Calculated properties

non-crystalline Ta0.61Ti0.39O2.305 by r²SCAN with HSE06's shift (remark: a learned potential made the glass) -> calculated Tauc gap 4.30 eV, real part of the refractive index at 633 nm 2.204
amorphous H50Si33C12N5 at 2.086 g/cm³ by r²SCAN+rVV10 (remark: a learned potential made the glass) -> Young modulus 85.8 GPa, average bond length d_avg 1.971 angstrom, formation energy E_f -0.0286 eV/atom, scalar pressure 6.3 GPa
non-crystalline 54.1ZrO$_2$·37.8TiO$_2$·8.1La$_2$O$_3$ by r²SCAN with HSE06's shift (remark: a learned potential made the glass) -> calculated Tauc gap 4.40 eV, real part of the refractive index at 633 nm 2.222
non-crystalline Si0.06Sb0.11Te0.65S0.18 by r²SCAN+rVV10 (remark: a learned potential made the glass) -> material density 5.054 g/cm³, Young modulus 17.8 GPa, mean coordination number 2.38, average bond length d_avg 2.672 angstrom, formation energy E_f -0.0606 eV/atom
non-crystalline As–Te (50 at.% As and 50 at.% Te) by r²SCAN with HSE06's shift (remark: a learned potential made the glass; this method failed a lab check: Tauc gap, between like materials) -> calculated Tauc gap 0.650 eV
non-crystalline Zn0.8In0.2O1.1 by r2SCAN (remark: a learned potential made the glass) -> static dielectric constant 13.9
amorphous Co64Fe15P15Y6 by r2SCAN (remark: a learned potential made the glass) -> material density 7.644 g/cm³, mean coordination number 12.2, average bond length d_avg 2.576 angstrom, formation energy E_f -0.168 eV/atom
amorphous Zn50Ge22W20Si8 oxide by r2SCAN (remark: a learned potential made the glass) -> static dielectric constant 10.3